{"formula": "Mg5Ga4Bi", "sg": "P4/mmm", "xc": "r2SCAN", "nearest neighbours (Mg–Ga) [Å]": 2.89, "nearest neighbours (Bi–Bi) [Å]": 3.31}
{"formula": "EuSi6", "sg": "Cmcm", "xc": "r2SCAN", "nearest neighbours (Si–Si) [Å]": 2.36, "nearest neighbours (Eu–Si) [Å]": 3.12}
{"formula": "La6Au2N", "sg": "P21/c", "xc": "r2SCAN", "nearest neighbours (La–N) [Å]": 2.56, "nearest neighbours (La–Au) [Å]": 3.07}
{"formula": "RbPr(CO3)2", "sg": "C2/c", "xc": "r2SCAN", "nearest neighbours (C–O) [Å]": 1.27, "nearest neighbours (Pr–O) [Å]": 2.41, "nearest neighbours (Rb–O) [Å]": 2.90}
{"formula": "Pd5ZnAl2", "sg": "Pbam", "xc": "r2SCAN", "nearest neighbours (Pd–Zn) [Å]": 2.53, "nearest neighbours (Pd–Al) [Å]": 2.59}
{"formula": "TlPm(SeO4)2", "sg": "C2/m", "xc": "r2SCAN", "nearest neighbours (Se–O) [Å]": 1.61, "nearest neighbours (Pm–O) [Å]": 2.31, "nearest neighbours (Tl–O) [Å]": 2.95}
{"formula": "NiAuSn", "sg": "F-43m", "xc": "r2SCAN", "nearest neighbours (Ni–Au) [Å]": 2.60, "nearest neighbours (Ni–Sn) [Å]": 2.60}
{"formula": "RbCuZnF6", "sg": "Imma", "xc": "r2SCAN", "nearest neighbours (Cu–F) [Å]": 1.88, "nearest neighbours (Zn–F) [Å]": 1.96, "nearest neighbours (Rb–F) [Å]": 2.96}
{"formula": "Sr4Pt3Si", "sg": "Pmm2", "xc": "r2SCAN", "nearest neighbours (Pt–Si) [Å]": 2.38, "nearest neighbours (Pt–Pt) [Å]": 2.74, "nearest neighbours (Sr–Pt) [Å]": 3.09}
{"formula": "Ba5Au3", "sg": "I4/mcm", "xc": "r2SCAN", "nearest neighbours (Au–Au) [Å]": 2.95, "nearest neighbours (Ba–Au) [Å]": 3.43}
{"formula": "Rb4CoH6", "sg": "Im-3m", "xc": "r2SCAN", "nearest neighbours (Co–H) [Å]": 1.57, "nearest neighbours (Rb–H) [Å]": 2.90}
{"formula": "Ta2Nb4C3P3", "sg": "C2/c", "xc": "r2SCAN", "nearest neighbours (Ta–C) [Å]": 2.20, "nearest neighbours (Nb–C) [Å]": 2.23, "nearest neighbours (Ta–P) [Å]": 2.57}
{"formula": "UPuO5", "sg": "C2/c", "xc": "r2SCAN+U", "nearest neighbours (U–O) [Å]": 1.87, "nearest neighbours (Pu–O) [Å]": 2.14}
{"formula": "AgHgNiF6", "sg": "C2/c", "xc": "r2SCAN+U", "nearest neighbours (Ni–F) [Å]": 1.99, "nearest neighbours (Ag–F) [Å]": 2.12, "nearest neighbours (Hg–F) [Å]": 2.13}
{"formula": "Pr5Si3", "sg": "I4/mcm", "xc": "r2SCAN", "nearest neighbours (Si–Si) [Å]": 2.52, "nearest neighbours (Pr–Si) [Å]": 3.11}
{"formula": "vacancy-ordered double perovskite Rb2RuCl6", "xc": "r2SCAN+rVV10", "nearest neighbours (Ru–Cl) [Å]": 2.34, "nearest neighbours (Rb–Cl) [Å]": 3.47}
{"formula": "C10H8N4O14SYb2", "sg": "C2/c", "xc": "r2SCAN+rVV10", "nearest neighbours (O–H) [Å]": 0.97, "nearest neighbours (N–H) [Å]": 1.02, "nearest neighbours (C–H) [Å]": 1.08, "nearest neighbours (C–O) [Å]": 1.25, "nearest neighbours (C–N) [Å]": 1.32, "nearest neighbours (O–S) [Å]": 1.48}
{"formula": "CeTh3N4", "sg": "Cmmm", "xc": "r2SCAN", "nearest neighbours (Th–N) [Å]": 2.55, "nearest neighbours (Ce–N) [Å]": 2.60}
{"formula": "MgHfN2", "sg": "Pnma", "xc": "r2SCAN", "nearest neighbours (Hf–N) [Å]": 2.07, "nearest neighbours (Mg–N) [Å]": 2.12}
{"formula": "Ba4PdGa3", "sg": "Pmm2", "xc": "r2SCAN", "nearest neighbours (Pd–Ga) [Å]": 2.52, "nearest neighbours (Ga–Ga) [Å]": 2.58, "nearest neighbours (Ba–Ga) [Å]": 3.40, "nearest neighbours (Ba–Pd) [Å]": 3.41}
{"formula": "PbEr2Se4", "sg": "Pnma", "xc": "r2SCAN+rVV10", "nearest neighbours (Er–Se) [Å]": 2.77, "nearest neighbours (Pb–Se) [Å]": 3.06}
{"formula": "TaV2Pt8", "sg": "C2/m", "xc": "r2SCAN", "nearest neighbours (V–Pt) [Å]": 2.62, "nearest neighbours (Pt–Pt) [Å]": 2.70, "nearest neighbours (Ta–Pt) [Å]": 2.77}
{"formula": "TlPbMnCl6", "sg": "P1", "xc": "r2SCAN+U+rVV10", "nearest neighbours (Mn–Cl) [Å]": 2.28, "nearest neighbours (Pb–Cl) [Å]": 2.74, "nearest neighbours (Tl–Cl) [Å]": 3.11}
{"formula": "Ra2SmReO6", "sg": "Fm-3m", "xc": "r2SCAN", "nearest neighbours (Re–O) [Å]": 1.97, "nearest neighbours (Sm–O) [Å]": 2.31, "nearest neighbours (Ra–O) [Å]": 3.03}